When Cd substituting for Co in B2 CoFe (Pm-3m) (1 in 16) is calculated with BEEF-vdW, the density of states within about 0.4 eV of the Fermi energy is 0.848 states/eV per atom, the spin polarization near the Fermi level is -64.97 %, the total spin magnetic moment of the cell is 70.24 μ_B and the largest atomic spin magnetic moment is 2.791 μ_B. When Ru substituting for In in PtIn2 (Fm-3m) (1 in 16) is calculated with BLYP, the density of states within about 0.4 eV of the Fermi energy is 0.428 states/eV per atom. When Ca substituting for Hf (4-fold site) in Hf3Ge2 (P4/mbm) (1 in 18) is calculated with BLYP (remark: doubtful: it includes the strain energy of another functional's geometry), the substitutional energy is 0.96 eV. When Cu2AuPd2 (Cmcm) is calculated with EAM (force field) (remark: doubtful: it relaxed to a cell whose proportions differ from the given one's by over 8%), the G_VRH is 39.63 GPa, the Hill Young's modulus EH is 109.3 GPa, the frequency of the highest optical mode at Γ in the computed cell is 219.1 cm^-1, the mixing enthalpy with respect to I4/mmm Au3Cu2 and I4/mmm Pd3Cu2 is -3.515 meV atom⁻¹, the Hill-averaged Poisson ratio is 0.379 and the vL (polycrystal) is 4.013 km s⁻¹. When the (100) surface of B5P2AsSb2 (C2) (11.5 Å thick) is calculated with SCAN, the EA is 4.53 eV. When nadorite (PbSbO2Cl) is calculated with GGA-PBEsol, the bulk modulus K is 58 GPa. We ran GGA-PBEsol on the (001) surface of Ga6Co5Mn (Immm) (12.0 Å thick) and found that its density of states within about 0.2 eV of the Fermi energy is 0.612 states/eV per atom, its spin polarization near the Fermi level is -13.72 % and its largest atomic spin magnetic moment is 2.865 μ_B. When the (101) surface of MnRh2Al3 (P4/mmm) (11.2 Å film) is calculated with HSEsol, the magnetic moment is 0.53 Bohr magnetons per atom. When Pt2ZrSe4Te2 (P3m1) is calculated with HSE06+D3(BJ), the density of states within about 0.4 eV of the Fermi energy is 0.133 states/eV per atom. When the (100) surface of HgGeSe (Pmn21) (11.6 Å thick) is calculated with PBEsol+D3(BJ), the calculated minimum direct energy gap is 0.339 eV. When the (11-20) surface of Sn2Pd3Sc2 (R3m) (9.1 Å thick) is calculated with r²SCAN, the surface energy γ is 1.28 J m-2. We ran HSE on a neutral Zn-on-Zr antisite in ZrZn3 (P63/mmc) (24-atom cell, Zn-rich) (remark: doubtful: it includes the strain energy of another functional's geometry) and found that its E_f is 0.88 eV. We ran GGA-PBEsol on a neutral K vacancy in CsKNiC4N4 (C2/c) (44-atom cell) and found that its total spin magnetic moment of the cell is 1 μ_B and its largest atomic spin magnetic moment is 0.232 μ_B. When a manganese substitutional on nickel in ZnNiFe2N (P4/mmm) (25% Mn doping) is calculated with HSE, the total spin magnetic moment of the cell is 25.8 μ_B and the largest atomic spin magnetic moment is 3.716 μ_B. We ran vdW-DF on the (110) surface of GaCuHfSc (F-43m) (9.2 Å thick) and found that its calculated VBM–CBM gap is 0.00 eV. When the (001) surface of SnPdS (P213) (9.2 Å thick) is calculated with SCAN+rVV10 (remark: doubtful: it includes the strain energy of another functional's geometry), the surface energy γ is 0.86 J m-2. We ran HSE on a copper substitutional on zinc in ZnRh2Ta (I4/mmm) (substitution level 1/8) (remark: doubtful: it includes the strain energy of another functional's geometry) and found that its substitutional energy is 0.54 eV. When Ti3TlC (Pm-3m) is calculated with MACE-MPA-0 (machine-learned potential), the vL (polycrystal) is 5.454 km s⁻¹, the aggregate shear-wave velocity VS is 3.166 km s⁻¹ and the Debye temperature from elastic constants is 422.6 K. We ran PBEsol+DMFT on A15 PtNb3 (Pm-3n) and found that its largest persistent d-electron local moment in the paramagnet is 0.137 μ_B and its maximum short-time (τ = 0) d-shell moment is 1.737 μ_B. When Al3Au2IrZrHf2 (Amm2) is calculated with LDA, the density of states within about 0.4 eV of the Fermi energy is 0.571 states/eV per atom. When the (110) surface of AmP (Fm-3m) (11.9 Å film) is calculated with GGA-PBEsol, the work function Φ is 3.29 eV. When the (11-20) surface of CdK2Rb2P2 (R-3m) (14.5 Å thick) is calculated with HSE, the valence band maximum below the vacuum level is 2.97 eV. We ran r²SCAN on the (100) surface of BaVNiAs2 (I-4m2) (5.9 Å film) and found that its density of states within about 0.2 eV of the Fermi energy is 0.439 states/eV per atom, its spin polarization near the Fermi level is 18.59 % and its largest atomic spin magnetic moment is 2.038 μ_B. We ran LDA on TiNa2F6 (P-31m) and found that its bulk modulus K is 63 GPa.